{"formula": "Ni7GaB2", "sg": "I4/mmm", "xc": "r2SCAN meta-GGA", "Js [T]": 0.044, "spin polarization ratio at the Fermi level [%]": -21}
{"formula": "Sr2ZnF6 (strontium zinc fluoride)", "sg": "P21/c", "xc": "r2SCAN meta-GGA", "band gap Eg neglecting spin-orbit coupling (r2SCAN) [eV]": 6.12}
{"formula": "AsC2Hf4Te", "sg": "P-6m2", "xc": "r2SCAN meta-GGA", "average volume of hafnium atoms by Bader partitioning [Å³]": 12.9, "average volume of carbon atoms by Bader partitioning [Å³]": 15.2, "average volume of arsenic atoms by Bader partitioning [Å³]": 23.4, "average volume of tellurium atoms by Bader partitioning [Å³]": 27.6}
{"formula": "NpCl4 (neptunium chloride)", "sg": "I41/amd", "xc": "r²SCAN+rVV10", "magnitude of the Np spin magnetic moment with spin-orbit coupling [μB]": 2.71, "total spin moment (SOC included) [μB per formula unit]": 2.86}